UFe4Al8 (I4/mmm, tetragonal); r2SCAN; shear modulus G 86 GPa; Young's modulus 208 GPa
Sr2RhTaO6 (I4/m, tetragonal); r2SCANh; calculated band gap 2.6 eV
Cd8Si8CSb15 (C2, monoclinic); HSEsol; calculated band gap 0.0 eV
Li2TiVO5 (P4/nmm); r2SCAN+U; E_f -2.7 eV atom⁻¹
Ag32Sn7MoSe32 (Cm, monoclinic); r2SCAN+rVV10; shear modulus G 10 GPa; Young's modulus 29 GPa
ordered Sn0.25Ge0.5Si0.25 (I-42d, tetragonal), (112) surface; r2SCAN (remark: may be polar); γ_surf 1.1 J/m²
ordered GaSe0.5S0.5 (P-3m1, trigonal), (0001) surface; r2SCAN+rVV10; electron affinity (semilocal DFT) 3.96 eV; IE (semilocal DFT) 5.68 eV
BaTaO2N (P4/mmm, tetragonal), (201) surface; r2SCAN; ionization potential 4.5 eV
BaMn2O4 (Pbcm, orthorhombic); r2SCAN+rVV10; maximum local moment m_max 3.10 Bohr magnetons; net magnetization 0.00 T; ferromagnetic stabilization energy relative to the lowest competing magnetic order -98 meV per magnetic atom
Nb5Mo (C2/m); r2SCAN+rVV10; shear modulus G 33 GPa; Young's modulus 93 GPa
InV3O9 (C2/c); r2SCAN; net magnetic moment μ 0.0 Bohr magnetons per atom
Bi4Sb2Se3 (P-3m1); HSE06+D3; net magnetic moment μ 0.0 Bohr magnetons per atom
Ca4NF5 (Immm, orthorhombic); HSE06; net magnetic moment μ 0.0 Bohr magnetons per atom
Ca3V2O7 (Cmc2_1, orthorhombic); r2SCAN (remark: the magnetic order is undecided); net magnetic moment μ 0.2 Bohr magnetons per atom
Hf2Mn3Ge (P63/mmc), (11-20) surface; r2SCAN; vacuum work function 4.1 eV
Ba3Pd2Cu (Pnma, orthorhombic), (101) surface; r2SCAN+rVV10; γ_surf 0.5 J/m²
ScCuSi (P-62m, hexagonal); r2SCAN; net magnetic moment μ 0.0 Bohr magnetons per atom
Mn4Co5Ga (R-3m); r2SCAN; E_f -0.2 eV atom⁻¹
KNaO (P4/nmm, tetragonal), (102) surface; r2SCAN; γ_surf 0.5 J/m²
ErCoGe (Pnma, orthorhombic); r2SCAN; cell volume per atom 17 A^3/atom
pyroxene CaMnGe2O6; HSE06; calculated min. direct gap 3.12 eV
rutile SnO2; r2SCAN for the defects, against the other code's G0W0 band edges; Fermi-level limit for hole doping measured upward from the one-shot GW valence band top 1.01 eV; n-type pinning energy below the G0W0 conduction band minimum -2.48 eV
A15 Ti3Pd, neutral Pd vacancy; r2SCAN; total magnetic moment difference (cell with one vacancy minus perfect cell) -8.1 Bohr magnetons
Sr4UN4 (C2/m, monoclinic); r2SCAN+rVV10; E_f -1.2 eV atom⁻¹
Ga3SbTe3 (Cm, monoclinic), (010) surface; r2SCAN+rVV10 (remark: about 0.4 eV more on a face of like energy); electron affinity (semilocal DFT) 4.32 eV; IE (semilocal DFT) 4.64 eV
Mg3Se2S (Cc, monoclinic), Mg-site Au; the study of a defect (r2SCAN+rVV10, against HSE06's band edges); defect formation energy at mid-gap under the most favorable growth conditions 1.18 eV
ordered NiGe0.125Si0.875 (P-1, triclinic), (1-10) surface, non-spin-polarized; r2SCAN; γ_surf 1.8 J/m²
Ti2Ge (I4/mcm, tetragonal); r2SCAN+rVV10; net magnetic moment μ 0.0 Bohr magnetons per atom
apatite-type Ba5(AsO4)3F, (0001) surface; band alignment in G0W0 (on r2SCAN's bands); IP (G0W0, most stable surface) 7.42 eV; one-shot GW electron affinity at the most stable facet 0.07 eV
AgHg2GaSe4 (I-42m, tetragonal); r2SCAN; mass per unit volume 6.84 g/cm³; ΔE vs. competing phases 5 meV/atom; cohesive energy Ec 2.49 eV atom⁻¹
CuAl8 (I4/mmm, tetragonal); r2SCAN; cell volume per atom 15 A^3/atom
Sr2InN (Cmcm), (041) surface; r2SCAN; vacuum work function 2.8 eV